Computed values

1. Sc3MoO6 [R-3, #148]: Boltzmann equation in r2SCAN (remark: without scattering by spins) ratio of the best direction's lattice thermal conductivity to the worst's at 300 K by the Boltzmann equation in r2SCAN 1.02, lattice thermal conductivity in its worst direction at 300 K by the Boltzmann equation in r2SCAN 11.13 W/(m K), mean lattice thermal conductivity in r2SCAN at 300 K 11.22 W/(m K)